Na2TaNbO6 [R3] by MACE-MPA-0 (machine-learned potential) -> arithmetic mean of the Voigt and Reuss shear moduli 57.70 GPa, Young's modulus (Voigt–Reuss–Hill average) 147.5 GPa, ω_max(Γ) of the simulation cell 906.1 1/cm, mixing energy relative to NaNbO3 and NaTaO3 in the R3c structure 0.379 meV/atom, isotropic Poisson ratio (VRH) 0.278, polycrystalline P-wave velocity 5.807 km/s
Fe2Ni3 [R-3m] by MACE-MPA-0 (machine-learned potential) -> arithmetic mean of the Voigt and Reuss shear moduli 71.62 GPa, Young's modulus (Voigt–Reuss–Hill average) 189.7 GPa, isotropic Poisson ratio (VRH) 0.325